Simulation summary

N1 Nb2 (space group P-31m), neutral V_Nb defect, reference state for the removed atom: pure Nb; r2SCAN (remark: not checked against measurements); defect formation energy 2.91 eV